Relaxed structures from a DFT study of Be on Ga's site at the coherent twin boundary on (111) in GaSb (F-43m)

They can include metastable forms and reference structures, such as a clean host or a free molecule. Learned potentials proposed many of the starting structures, and made any amorphous part.

A guest at one site (BeGa119Sb120, charge -1), relaxed in r2SCAN:
240
Lattice="13.009 -7.5107 0 0 15.0215 0 0 0 35.4334" pbc="T T T"
Ga 8.673 0 -0.002
Ga 4.337 7.511 -0.002
Sb 6.505 -3.755 2.65
Sb 10.841 -3.756 2.649
Sb 0 0 2.649
Sb 4.336 0 2.649
Sb 2.168 3.755 2.649
Sb 6.504 3.755 2.65
Sb 10.841 3.756 2.649
Sb 0 7.511 2.65
Sb 8.673 7.511 2.649
Sb 2.168 11.266 2.649
Sb 8.673 0 2.653
Sb 4.336 7.511 2.653
Ga 8.674 -5.007 3.539
Ga 2.168 -1.251 3.539
Ga 6.504 -1.252 3.541
Ga 10.842 -1.252 3.541
Ga 0.001 2.503 3.539
Ga 4.336 2.504 3.539
Ga 8.673 2.505 3.541
Ga 2.168 6.258 3.541
Ga 6.506 6.259 3.541
Ga 10.842 6.259 3.539
Ga 0 10.015 3.539
Ga 4.337 10.016 3.541
Sb 8.674 -5.008 6.19
Sb 2.166 -1.251 6.19
Sb 6.501 -1.253 6.192
Sb 10.843 -1.254 6.192
Sb 0 2.501 6.19
Sb 4.335 2.503 6.19
Sb 8.673 2.507 6.192
Sb 2.166 6.257 6.193
Sb 6.508 6.258 6.192
Sb 10.843 6.26 6.19
Sb 0 10.016 6.19
Sb 4.336 10.017 6.192
Ga 10.842 -6.259 7.09
Ga 4.331 -2.5 7.093
Ga 8.672 -2.503 7.082
Ga 2.168 1.252 7.09
Ga 6.505 1.253 7.082
Ga 10.842 1.252 7.082
Ga 0.001 5.001 7.093
Ga 4.338 5.007 7.082
Ga 8.679 5.011 7.093
Ga 2.168 8.762 7.082
Ga 6.505 8.764 7.082
Ga 0.001 12.519 7.09
Sb 10.851 -6.265 9.757
Sb 4.321 -2.496 9.764
Sb 8.673 -2.507 9.751
Sb 2.158 1.245 9.756
Sb 6.502 1.252 9.751
Sb 10.842 1.253 9.751
Sb -0.001 4.99 9.764
Sb 4.335 5.004 9.751
Sb 8.687 5.015 9.764
Sb 2.166 8.764 9.751
Sb 6.507 8.763 9.751
Sb 0 12.529 9.756
Ga 8.681 -5.013 10.64
Ga 6.501 -1.255 10.636
Ga 10.843 -1.253 10.636
Ga 4.326 2.497 10.64
Ga 8.67 2.506 10.636
Ga 2.164 6.258 10.636
Ga 6.505 6.255 10.636
Ga -0.001 10.024 10.64
Ga 4.337 10.016 10.636
Ga 2.159 -1.248 10.696
Ga -0.001 2.493 10.696
Ga 10.848 6.263 10.696
Sb 8.684 -5.013 13.289
Sb 10.845 -1.27 13.286
Sb 2.029 -1.171 13.338
Sb 6.487 -1.246 13.286
Sb 0 2.342 13.338
Sb 4.326 2.498 13.289
Sb 8.687 2.516 13.286
Sb 2.164 6.24 13.286
Sb 6.522 6.265 13.286
Sb 10.98 6.339 13.338
Sb 0 10.026 13.289
Sb 4.323 10.026 13.286
Ga 10.89 -3.792 14.14
Ga 4.28 -0.025 14.14
Ga 2.118 3.718 14.14
Ga 10.847 3.816 14.14
Ga 8.729 7.485 14.14
Ga 2.161 11.327 14.14
Ga 6.509 -3.759 14.151
Be -0.001 -0.001 14.16
Ga 8.672 -0.001 14.153
Ga 6.5 3.752 14.151
Ga 0 7.516 14.151
Ga 4.336 7.51 14.153
Sb 0 0 16.642
Sb 6.503 -3.755 16.81
Sb 10.843 -3.768 16.803
Sb 4.324 0.004 16.803
Sb 8.673 0 16.81
Sb 2.166 3.743 16.803
Sb 6.506 3.756 16.81
Sb 10.851 3.763 16.803
Sb 0 7.509 16.81
Sb 4.336 7.511 16.81
Sb 8.684 7.515 16.803
Sb 2.158 11.274 16.803
Ga 10.89 -6.288 17.66
Ga 4.329 -2.5 17.683
Ga 8.679 -2.509 17.683
Ga 2.118 1.223 17.66
Ga 6.496 1.248 17.683
Ga 10.841 1.26 17.684
Ga -0.001 4.999 17.682
Ga 4.329 5.001 17.683
Ga 8.679 5.011 17.683
Ga 2.167 8.771 17.683
Ga 6.512 8.758 17.684
Ga -0.001 12.574 17.66
Sb 10.849 -6.264 20.325
Sb 4.334 -2.503 20.344
Sb 8.674 -2.505 20.344
Sb 2.16 1.247 20.325
Sb 6.503 1.251 20.344
Sb 10.841 1.253 20.344
Sb 0 5.005 20.344
Sb 4.335 5.006 20.344
Sb 8.674 5.008 20.344
Sb 2.168 8.764 20.344
Sb 6.506 8.762 20.344
Sb 0 12.527 20.325
Ga 8.681 -5.013 21.218
Ga 6.503 -1.254 21.227
Ga 10.842 -1.252 21.227
Ga 2.163 -1.25 21.225
Ga -0.001 2.498 21.225
Ga 4.326 2.497 21.217
Ga 8.671 2.504 21.227
Ga 2.166 6.259 21.227
Ga 6.504 6.257 21.227
Ga 10.844 6.261 21.225
Ga -0.001 10.025 21.218
Ga 4.336 10.015 21.227
Sb 8.675 -5.009 23.879
Sb 2.167 -1.252 23.884
Sb 6.504 -1.252 23.885
Sb 10.841 -1.252 23.885
Sb 0 2.503 23.884
Sb 4.333 2.502 23.879
Sb 8.672 2.503 23.885
Sb 2.168 6.259 23.885
Sb 6.504 6.258 23.885
Sb 10.841 6.259 23.884
Sb 0 10.018 23.879
Sb 4.336 10.014 23.885
Ga 6.506 -3.757 24.772
Ga 10.841 -3.757 24.774
Ga -0.001 -0.001 24.776
Ga 4.335 -0.001 24.774
Ga 8.672 0 24.775
Ga 2.167 3.754 24.774
Ga 6.501 3.753 24.772
Ga 10.84 3.756 24.774
Ga -0.001 7.513 24.772
Ga 4.336 7.51 24.775
Ga 8.673 7.51 24.774
Ga 2.167 11.266 24.774
Sb 6.506 -3.756 27.449
Sb 6.504 3.755 27.449
Sb 0 7.512 27.449
Sb 10.841 -3.755 27.451
Sb 0 0 27.452
Sb 4.337 0 27.45
Sb 8.673 0 27.451
Sb 2.168 3.756 27.45
Sb 10.841 3.755 27.45
Sb 4.337 7.511 27.451
Sb 8.673 7.511 27.45
Sb 2.168 11.266 27.451
Ga 8.674 -5.007 28.342
Ga 2.169 -1.251 28.342
Ga 6.505 -1.252 28.341
Ga 10.842 -1.251 28.341
Ga 0.001 2.504 28.342
Ga 4.337 2.504 28.342
Ga 8.673 2.504 28.341
Ga 2.168 6.26 28.341
Ga 6.505 6.259 28.341
Ga 10.841 6.259 28.342
Ga 0.001 10.015 28.342
Ga 4.338 10.015 28.341
Sb 8.672 -5.007 30.996
Sb 2.168 -1.252 30.996
Sb 6.504 -1.252 30.995
Sb 10.841 -1.252 30.995
Sb 0 2.504 30.996
Sb 4.336 2.504 30.996
Sb 8.672 2.504 30.995
Sb 2.168 6.259 30.995
Sb 6.504 6.259 30.995
Sb 10.84 6.259 30.996
Sb 0 10.014 30.996
Sb 4.336 10.014 30.995
Ga 10.841 -6.259 31.883
Ga 4.337 -2.503 31.883
Ga 8.673 -2.503 31.883
Ga 2.168 1.252 31.883
Ga 6.505 1.252 31.883
Ga 10.841 1.252 31.883
Ga 0 5.007 31.883
Ga 4.336 5.008 31.883
Ga 8.673 5.007 31.883
Ga 2.169 8.763 31.883
Ga 6.504 8.762 31.883
Ga 0 12.518 31.883
Sb 10.841 -6.259 34.539
Sb 4.336 -2.504 34.539
Sb 8.672 -2.503 34.54
Sb 2.168 1.252 34.539
Sb 6.505 1.252 34.54
Sb 10.84 1.251 34.54
Sb 0 5.007 34.539
Sb 4.336 5.008 34.54
Sb 8.672 5.007 34.539
Sb 2.168 8.762 34.54
Sb 6.504 8.762 34.54
Sb 0 12.518 34.539
Ga 6.505 -3.755 35.429
Ga 10.841 -3.755 35.428
Ga 0 0 35.428
Ga 4.337 0 35.428
Ga 2.169 3.756 35.428
Ga 6.505 3.756 35.429
Ga 10.841 3.756 35.428
Ga 0 7.511 35.429
Ga 8.673 7.511 35.428
Ga 2.169 11.266 35.428

A guest at one site (BeGa119Sb120, charge -1), relaxed in r2SCAN:
240
Lattice="13.009 -7.5107 0 0 15.0215 0 0 0 35.4334" pbc="T T T"
Sb 0 0.001 2.464
Sb 6.506 -3.756 2.631
Sb 10.851 -3.762 2.625
Sb 4.325 -0.004 2.626
Sb 8.673 0 2.633
Sb 2.159 3.748 2.627
Sb 6.504 3.754 2.633
Sb 10.843 3.769 2.626
Sb 0.001 7.513 2.633
Sb 4.337 7.511 2.632
Sb 8.684 7.507 2.625
Sb 2.167 11.28 2.625
Ga 8.681 -5.01 3.503
Ga 10.843 -1.259 3.506
Ga 2.119 -1.222 3.483
Ga 6.497 -1.248 3.505
Ga 0 2.447 3.482
Ga 4.33 2.5 3.505
Ga 8.681 2.509 3.506
Ga 2.169 6.251 3.506
Ga 6.513 6.263 3.506
Ga 10.891 6.289 3.482
Ga 0.001 10.024 3.504
Ga 4.33 10.021 3.505
Sb 13.008 -5.015 6.146
Sb 2.158 -1.246 6.146
Sb 10.847 6.265 6.146
Sb 8.673 -5.007 6.163
Sb 6.502 -1.25 6.164
Sb 10.841 -1.252 6.165
Sb 4.333 2.503 6.164
Sb 8.673 2.505 6.165
Sb 2.167 6.259 6.165
Sb 6.505 6.26 6.164
Sb -0.001 10.018 6.164
Sb 4.334 10.017 6.163
Ga 4.326 -2.496 7.042
Ga 0 4.998 7.043
Ga 8.682 5.014 7.043
Ga 10.844 -6.26 7.051
Ga 8.671 -2.504 7.051
Ga 2.163 1.251 7.051
Ga 6.503 1.254 7.052
Ga 10.842 1.253 7.052
Ga 4.337 5.007 7.052
Ga 2.166 8.764 7.051
Ga 6.505 8.766 7.05
Ga -0.001 12.524 7.051
Sb 10.839 -6.258 9.728
Sb 4.331 -2.501 9.722
Sb 8.669 -2.503 9.728
Sb 13.006 -2.506 9.724
Sb 2.165 1.252 9.728
Sb 6.502 1.253 9.729
Sb 10.839 1.252 9.729
Sb 4.334 5.008 9.729
Sb 8.673 5.009 9.723
Sb 13.006 5.008 9.728
Sb 2.165 8.763 9.729
Sb 6.502 8.764 9.728
Ga 13.006 -5.008 10.619
Ga 6.499 -1.252 10.616
Ga 10.838 -1.253 10.616
Ga 4.332 2.504 10.619
Ga 8.67 2.506 10.617
Ga 13.006 2.505 10.618
Ga 2.164 6.258 10.616
Ga 6.503 6.259 10.616
Ga 10.838 6.26 10.618
Ga 4.332 10.017 10.615
Ga 8.67 10.014 10.618
Ga 2.164 13.77 10.618
Sb 8.671 -5.007 13.273
Sb 13.007 -5.007 13.274
Sb 2.166 -1.251 13.273
Sb 6.501 -1.251 13.272
Sb 10.839 -1.252 13.272
Sb 4.334 2.505 13.274
Sb 8.67 2.505 13.273
Sb 13.007 2.504 13.274
Sb 2.165 6.259 13.272
Sb 6.503 6.26 13.272
Sb 10.839 6.26 13.274
Sb 4.334 10.016 13.271
Ga 13.006 -7.511 14.16
Ga 6.502 -3.755 14.159
Ga 10.838 -3.755 14.16
Ga 4.334 0 14.16
Ga 8.67 0 14.158
Ga 13.006 0 14.16
Ga 2.165 3.756 14.161
Ga 6.502 3.756 14.16
Ga 10.838 3.756 14.16
Ga 4.333 7.511 14.157
Ga 8.67 7.511 14.16
Ga 2.166 11.266 14.16
Sb 13.008 -7.51 16.817
Sb 6.503 -3.755 16.817
Sb 10.839 -3.755 16.818
Sb 4.335 0 16.817
Sb 8.671 0 16.816
Sb 13.007 0 16.818
Sb 2.166 3.756 16.818
Sb 6.503 3.756 16.818
Sb 10.839 3.756 16.818
Sb 4.335 7.511 16.816
Sb 8.671 7.511 16.817
Sb 2.167 11.266 16.817
Ga 10.839 -6.259 17.706
Ga 4.334 -2.504 17.705
Ga 8.67 -2.503 17.705
Ga 13.007 -2.503 17.706
Ga 2.166 1.252 17.706
Ga 6.502 1.252 17.706
Ga 10.838 1.252 17.706
Ga 4.334 5.008 17.706
Ga 8.67 5.007 17.706
Ga 13.007 5.007 17.705
Ga 2.166 8.763 17.705
Ga 6.502 8.763 17.705
Sb 10.841 -6.259 20.361
Sb 4.336 -2.504 20.361
Sb 8.672 -2.503 20.362
Sb 2.168 1.252 20.362
Sb 6.504 1.252 20.362
Sb 10.84 1.252 20.362
Sb 0 5.007 20.362
Sb 4.336 5.008 20.362
Sb 8.672 5.007 20.362
Sb 2.168 8.763 20.362
Sb 6.504 8.762 20.361
Sb 0 12.518 20.361
Ga 8.672 -5.008 21.25
Ga 2.168 -1.252 21.25
Ga 6.504 -1.252 21.251
Ga 10.84 -1.252 21.251
Ga -0.001 2.503 21.251
Ga 4.336 2.504 21.25
Ga 8.671 2.504 21.252
Ga 2.167 6.259 21.252
Ga 6.504 6.259 21.251
Ga 10.84 6.258 21.25
Ga -0.001 10.014 21.25
Ga 4.336 10.014 21.251
Sb 8.675 -5.008 23.902
Sb 2.17 -1.252 23.903
Sb 6.506 -1.253 23.904
Sb 10.843 -1.252 23.904
Sb 0.002 2.503 23.903
Sb 4.337 2.503 23.903
Sb 8.674 2.504 23.905
Sb 2.169 6.259 23.905
Sb 6.506 6.258 23.904
Sb 10.843 6.258 23.903
Sb 0.001 10.014 23.903
Sb 4.339 10.014 23.904
Ga 6.507 -3.757 24.799
Ga 10.842 -3.757 24.798
Ga 0.001 -0.001 24.798
Ga 4.337 -0.001 24.798
Ga 8.673 -0.001 24.797
Ga 2.169 3.754 24.799
Ga 6.504 3.754 24.8
Ga 10.842 3.755 24.798
Ga 0.001 7.512 24.8
Ga 4.337 7.51 24.797
Ga 8.674 7.51 24.798
Ga 2.169 11.265 24.797
Sb 6.513 -3.759 27.47
Sb 10.846 -3.758 27.468
Sb 0.003 -0.001 27.467
Sb 4.338 -0.002 27.468
Sb 8.676 -0.001 27.466
Sb 2.171 3.753 27.469
Sb 6.504 3.751 27.471
Sb 10.845 3.756 27.468
Sb 0.004 7.515 27.471
Sb 4.34 7.51 27.466
Sb 8.678 7.509 27.468
Sb 2.171 11.267 27.467
Ga 8.682 -5.011 28.369
Ga 2.171 -1.252 28.366
Ga 6.508 -1.253 28.358
Ga 10.846 -1.253 28.359
Ga 0.004 2.501 28.367
Ga 4.336 2.499 28.37
Ga 8.677 2.503 28.359
Ga 2.172 6.258 28.359
Ga 6.509 6.258 28.359
Ga 10.846 6.259 28.366
Ga 0.005 10.02 28.37
Ga 4.341 10.014 28.358
Sb 8.69 -5.017 31.02
Sb 6.505 -1.254 31.006
Sb 10.846 -1.255 31.007
Sb 2.16 -1.247 31.013
Sb 0.002 2.49 31.014
Sb 4.324 2.493 31.021
Sb 8.676 2.504 31.008
Sb 2.169 6.256 31.008
Sb 6.51 6.256 31.007
Sb 10.854 6.264 31.014
Sb 0.003 10.03 31.021
Sb 4.338 10.016 31.006
Ga 10.852 -6.265 31.949
Ga 4.33 -2.499 31.891
Ga 8.675 -2.507 31.888
Ga 2.163 1.246 31.949
Ga 6.506 1.253 31.889
Ga 10.848 1.251 31.889
Ga 0.004 4.995 31.893
Ga 4.341 5.003 31.889
Ga 8.685 5.011 31.892
Ga 2.168 8.762 31.888
Ga 6.509 8.764 31.887
Ga 0.003 12.527 31.949
Sb 4.327 -2.498 34.543
Sb 8.688 -2.516 34.54
Sb 6.489 1.245 34.541
Sb 10.847 1.27 34.541
Sb 0.002 4.995 34.545
Sb 4.324 4.994 34.541
Sb 8.684 5.012 34.544
Sb 2.167 8.78 34.541
Sb 6.524 8.757 34.539
Sb 10.982 -6.34 34.593
Sb 2.03 1.171 34.594
Sb 0.001 12.679 34.593
Ga 6.502 -3.752 35.406
Ga 10.849 -3.816 35.396
Be 0.002 0 35.416
Ga 4.282 0.024 35.396
Ga 8.676 0 35.409
Ga 2.164 3.694 35.397
Ga 6.511 3.757 35.407
Ga 10.892 3.792 35.397
Ga 0.003 7.505 35.408
Ga 4.339 7.51 35.408
Ga 8.73 7.535 35.395
Ga 2.121 11.302 35.396
